compound  symmetry  case  functional  remark  result
Al3 Cu1 Fe2  P4/mmm  -  PBEsol  -  density 5.97 g/cm³; energy above competing phases 8 meV/atom; states at Fermi level 0.76 per eV per atom
Ga2 Mg1 O2  Cm  -  r2SCAN  -  energy of formation -1.84 eV/atom
Ba8 Mn8 O21  C2  -  r2SCAN  -  bulk modulus 117 GPa
In1 Mo1 O5 Zn2  R3m  -  r²SCAN+U  -  density 6.14 g/cm³
C2 Sc5  P2₁/m  -  r2SCAN  -  volume 18.7 Å³/atom
B6 O10 Sr1  P2₁  -  HSE06  -  volume 8.0 Å³/atom
As1 Hf1 Se1  Immm  (011)-oriented surface  r²SCAN+D4  -  work function 5.01 eV
Ge2 Nb5  P2₁/m  without spin polarization  r2SCAN  -  volume 17.3 Å³/atom
Ge1 Ni1 O5 Pt1  Cc  -  r²SCAN+U  the magnetic order is undecided  largest atomic moment 1.66 μB; magnetisation 0.00 T; lead of parallel spins over the best other order 0.0 meV per magnetic atom
Hf2 In2 P2 Se12  C2/m  -  r²SCAN+rVV10  -  volume 26.0 Å³/atom
MnWN2  P63/mmc  (0001) surface  r2SCAN  -  surface energy 1.68 J/m2
Co2 Ga1 Pd5 S2  I4/mmm  -  r2SCAN  -  energy of formation -0.30 eV/atom
Be₄AlC₂HS  P6₃mc  -  r2SCAN  -  density 2.04 g/cm³; cohesive energy 4.69 eV/atom
Mn3CuPo4  Pccm  -  r2SCAN  -  energy of formation -0.23 eV/atom
Fe2CuGe  P-3m1  -  r2SCAN  -  energy of formation -0.03 eV/atom
Be4 Li1 P3  I4̄m2  -  r2SCAN  -  density 1.97 g/cm³; energy above competing phases 26 meV/atom; cohesive energy 3.80 eV/atom